According to r2SCAN meta-GGA, SrY in #129 has a local magnetic moment on Sr of -0.06 μB. According to r2SCAN meta-GGA, CaPt₄Tl in #216 has an electric field gradient (EFG) Vzz at platinum nuclei of -27.4 ×10²¹ V/m² and an asymmetry parameter of the electric field gradient at Pt of 0.00. At the HSE06 hybrid DFT level, AgPuO4 in Cmmm shows a calculated bandgap of 0.71 eV. At the r2SCAN meta-GGA level, MoOF in #12 shows a Weiss constant θ of -226 K. According to r2SCAN meta-GGA, the 193Ir Mössbauer effect in Y₂NiIrB₂N₂ in #115 has an electric quadrupole splitting at the iridium nucleus of 2.76 mm/s, an electric field gradient (EFG) Vzz at iridium nuclei of 17.9 ×10²¹ V/m² and an asymmetry parameter of the electric field gradient at Ir of 0.00. At the r2SCAN+rVV10 level, HgCdSe2 in P-4m2 shows an electric field gradient (EFG) Vzz at mercury nuclei of -0.51 ×10²¹ V/m², an asymmetry parameter of the electric field gradient at Hg of 0.00, a magnitude of CQ(Hg) of 4.76 MHz and a highest nuclear quadrupole resonance frequency of mercury of 2.38 MHz. According to r2SCAN shifted to the HSE06 gap, Ag₇AlF₁₂ in #2 has a refractive index n (λ = 589 nm) of 1.33. According to r2SCAN+rVV10, La₄C₂S in #12 has a net magnetic moment μ of 0.00 μB/atom. At the r2SCAN+SOC level, V₄Ru₃Ir in #47 shows an Ir orbital moment for magnetization along the b axis of -0.037 μB and an orbital moment per Ir atom (M ∥ c) of -0.033 μB. According to r2SCAN+SOC, CsMnSb in #129 has an orbital moment per Mn atom (M ∥ c) of 0.032 μB and an orbital moment μL of Mn for spins parallel to the a axis of 0.021 μB. According to r2SCAN meta-GGA, Y₂GaGe in #11 has a resistivity × MFP, worst axis of 144 ×10⁻¹⁶ Ω m². According to HSE06 hybrid DFT, a H vacancy defect (VH) in C₁₂H₁₆CaK₂N₁₂O₁₆ in #12 (8j, frac. coords. 0.18 0.31 0.17) has a (+/0) charge transition level above the VBM of 1.36 eV, a (+/0) charge transition level below the CBM of 4.84 eV, a (0/−) charge transition level above the VBM of 1.83 eV and a (0/−) charge transition level below the CBM of 4.37 eV. According to r2SCAN+SOC, conduction-band electrons in Bi₂Ge₂Se₅ in #164 (remark: The undoped crystal's own electrons and holes change the coefficient by 10 μV/K or more up to 10¹⁹ per cm³ at 600 K and up to 10²⁰ at 900 K, and the second set's often at heavier doping and lower temperature too. Those values, of which some even have their sign reversed, hang on the gap, and on giving electrons and holes the same relaxation time. r2SCAN usually makes a gap too narrow. HSE06 gives these bands a gap of 0.39 eV) has a Seebeck coefficient α for a doping density of 1e+19/cm³ at 900 K of -5 uV/K. According to HSE06+SOC, holes in Sr2AuP in P21/m has a Seebeck coefficient α for a doping density of 1e+18/cm³ at 300 K of 559 uV/K, a Seebeck coefficient α for a doping density of 1e+19/cm³ at 300 K of 364 uV/K, a Seebeck coefficient α for a doping density of 1e+20/cm³ at 300 K of 191 uV/K and a Seebeck coefficient α for a doping density of 1e+21/cm³ at 300 K of 76 uV/K. At the r2SCAN meta-GGA level, the 193Ir Mössbauer effect in Mn₂Fe₂NiIrGa₂ in #115 shows an electric quadrupole splitting at the iridium nucleus of -0.73 mm/s, an electric field gradient (EFG) Vzz at iridium nuclei of -4.72 ×10²¹ V/m² and an asymmetry parameter of the electric field gradient at Ir of 0.12. According to r2SCAN meta-GGA, lithium copper pyrophosphate in #15 (at 300 kelvin) has an a-axis lattice thermal conductivity of a single 100 nm grain of 3.2 W/m-K, a phonon thermal conductivity in the b direction inside one 100 nm grain of 2.9 W/m-K and an intragrain lattice thermal conductivity along c for a grain size of 100 nm of 2.9 W/m-K.